{"formula": "Ir(100)/Mo2N(001) interface", "xc": "r2SCAN+rVV10", "work of separation [J m⁻²]": 4.79, "shortest distance across the interface [angstrom]": 2.14, "contact potential difference (CPD) [eV]": 1.96}
{"formula": "YZn(100)/Sb2S3(100) interface", "xc": "r2SCAN+rVV10", "remark": "this method failed a lab check: work of separation", "work of separation [J m⁻²]": 3.57}
{"formula": "CaTiO3(010)/LiBr(100) interface", "xc": "r2SCAN+rVV10", "work of separation [J m⁻²]": 1.05, "shortest distance across the interface [angstrom]": 1.96, "interface dipole [eV]": -2.67}
{"formula": "In(101)/Ti2GaN(0001) interface, lattice match 4", "xc": "r2SCAN+rVV10", "work of separation [J m⁻²]": 2.86, "shortest distance across the interface [angstrom]": 2.75, "contact potential difference (CPD) [eV]": -0.895}
{"formula": "triclinic HfZrO4(001) [baddeleyite (001)]/RuIn3(100) interface", "xc": "r2SCAN+rVV10", "work of separation [J m⁻²]": 0.878, "shortest distance across the interface [angstrom]": 2.20, "interface dipole [eV]": -0.0911}
{"formula": "Pca21 HfO2(110) on I-42d CuGaS2(110)", "xc": "r2SCAN+rVV10", "work of separation [J m⁻²]": 1.43, "shortest distance across the interface [angstrom]": 1.87, "interface dipole [eV]": -1.35}
{"formula": "Se(10-10)/tetragonal BaTiO3(110) interface", "xc": "r2SCAN+rVV10", "work of separation [J m⁻²]": 0.325, "shortest distance across the interface [angstrom]": 2.57, "interface dipole [eV]": -0.0343}
{"formula": "Mo(110)/FeAl6(100) interface", "xc": "r2SCAN+rVV10", "work of separation [J m⁻²]": 3.97, "shortest distance across the interface [angstrom]": 2.58, "contact potential difference (CPD) [eV]": 0.813}
{"formula": "Ir2Si(010)/Ru(10-11) interface, lattice match 2", "xc": "r2SCAN+rVV10", "work of separation [J m⁻²]": 5.45, "shortest distance across the interface [angstrom]": 2.42, "contact potential difference (CPD) [eV]": 0.185}
{"formula": "NbGa3(112)/YTaO4(001) interface", "xc": "r2SCAN+rVV10", "remark": "this method failed a lab check: work of separation", "work of separation [J m⁻²]": 1.31}
{"formula": "AlSb(110)/MgCl2(0001) interface", "xc": "r2SCAN+rVV10", "work of separation [J m⁻²]": 0.134, "shortest distance across the interface [angstrom]": 3.72, "interface dipole [eV]": 0.0652}
{"formula": "As2O5(110)/Cs2O(10-14) interface", "xc": "r2SCAN+rVV10", "work of separation [J m⁻²]": 1.81, "shortest distance across the interface [angstrom]": 1.63, "interface dipole [eV]": 3.65}
{"formula": "TmTl(110)/TiSi(110) interface", "xc": "r2SCAN+rVV10", "work of separation [J m⁻²]": 2.31, "shortest distance across the interface [angstrom]": 2.68, "contact potential difference (CPD) [eV]": -0.247}
{"formula": "In(101)/Li2SiO3(100) interface", "xc": "r2SCAN+rVV10", "remark": "this method failed a lab check: a work of adhesion's change between two substrates", "work of separation [J m⁻²]": 0.350, "effective work of adhesion min(W_sep, 2γ_metal) [J m⁻²]": 0.346, "Young–Dupré contact angle [degrees]": 109}
{"formula": "BaCu2Se2(101)/Ge2Sb2Te5(0001) interface", "xc": "r2SCAN+rVV10", "work of separation [J m⁻²]": 0.398, "shortest distance across the interface [angstrom]": 2.66}
{"formula": "C2/m Ga2O3(100) on I-42d CdSnP2(100)", "xc": "r2SCAN+rVV10", "work of separation [J m⁻²]": 0.257, "shortest distance across the interface [angstrom]": 2.67, "interface dipole [eV]": 0.693}
{"formula": "SnS2(0001)/InGaSb2(112) [zincblende (110)] interface", "xc": "r2SCAN+rVV10", "work of separation [J m⁻²]": 0.197, "shortest distance across the interface [angstrom]": 3.40, "interface dipole [eV]": 0.460}
{"formula": "TbNiSb(110)/Cu2SiSe3(010) interface", "xc": "r2SCAN+rVV10", "work of separation [J m⁻²]": 1.49, "shortest distance across the interface [angstrom]": 2.15, "interface dipole [eV]": -1.19}
{"formula": "Ag(111)/MgRh2O4(111) interface, lattice match 3", "xc": "r2SCAN+rVV10", "remark": "this method failed a lab check: work of separation", "work of separation [J m⁻²]": 1.67}
{"formula": "Sn(100)/CuTe(001) interface", "xc": "r2SCAN+rVV10", "work of separation [J m⁻²]": 0.407, "shortest distance across the interface [angstrom]": 3.37, "contact potential difference (CPD) [eV]": -0.489}
{"formula": "Pd(111)/cubic CdS(111)A interface", "xc": "r2SCAN+rVV10", "remark": "this method failed a lab check: work of separation", "work of separation [J m⁻²]": 1.94}
{"formula": "Xe(111)/Cu3PSe4(010) interface", "xc": "r2SCAN+rVV10", "work of separation [J m⁻²]": 0.179, "shortest distance across the interface [angstrom]": 3.91, "interface dipole [eV]": -0.159}
{"formula": "C2/m TaSb2(20-1) on Fm-3m TiN(100), fit 2", "xc": "r2SCAN+rVV10", "work of separation [J m⁻²]": 1.24, "shortest distance across the interface [angstrom]": 2.85, "contact potential difference (CPD) [eV]": 2.05}
{"formula": "MnPd(101)/CaAl4O7(100) interface", "xc": "r2SCAN+rVV10", "remark": "this method failed a lab check: work of separation", "work of separation [J m⁻²]": 0.977}